Computed values

Crystal & Symmetry & System & Theory & Remark & Result \\
\hline
Pb2Cd4Se3Te3 & Cm & at 3 GPa & HSE & - & computed smallest direct gap 1.746 eV; hole mass (harmonic mean over directions) 0.640 m_e \\
Cs4CdAs2 & R-3m & - & GGA-PBEsol & - & energy of formation -0.4 eV/atom \\
Fe4Pt5Ni & P4/mmm & at 1.5 GPa & PET-OMat-S (machine-learned potential) & - & volume 14 Å³/atom \\
MgZn3Te4 & P-43m & - & TASK & - & hole mass (harmonic mean over directions) 0.322 m_e \\
C10H9BrClNO2 & P21 & - & DFT-LDA & - & mean electron mass 3.51 m_e \\
BiAs7O12 & P1 & - & SevenNet-0+D3(BJ) (machine-learned potential) & - & volume 15 Å³/atom \\
NaLaTi2O6 & R3 & - & SevenNet-0+D3(BJ) (machine-learned potential) & - & volume 12 Å³/atom \\
Co3Al4 & I4/mmm & -0.75% biaxial strain in the (001) plane & rVV10 & - & net moment 0.4 μB/atom \\
AgNi8In3 & R3m & +0.5% biaxial strain in the (10-10) plane & r²SCAN & - & density of states within about 0.4 eV of the Fermi level 1.045 states/eV per atom; energy relative to the unstrained cell 0.355 meV/atom; mean in-plane stress, positive in tension 0.939 GPa \\
D022-Mn3Ga & - & - & r²SCAN & not the ground state & bulk modulus 106 GPa \\
B6P5As & Cm & +1.12% shear strain between [001] and [010] & M08-HX & - & computed smallest direct gap 4.251 eV \\
PaRu2In & Fm-3m & +1.6% biaxial strain in the (001) plane & r²SCAN & doubtful: the average over energy may be far from the value at the Fermi level itself, and can even change the other way & density of states within about 0.2 eV of the Fermi level 0.767 states/eV per atom; mean Fermi velocity 1.653 10⁵ m/s \\
TaNbS & P4mm & - & MACE-MPA-0 (machine-learned potential) & doubtful: it includes the strain energy of another functional's geometry & energy of formation -0.6 eV/atom \\
Co2Pt2PdNi & P4mm & -1.5% biaxial strain in the (001) plane & DFT-LDA & - & density of states within about 0.2 eV of the Fermi level 1.124 states/eV per atom; spin polarisation near the Fermi level -50.69 %; largest spin moment on one atom 1.835 μB \\
NiPtSi2 & Pmc21 & - & TM & - & volume 13 Å³/atom \\
HgSnBi2 & P4/mmm & - & DFT-LDA & - & density of states within about 0.4 eV of the Fermi level 0.496 states/eV per atom \\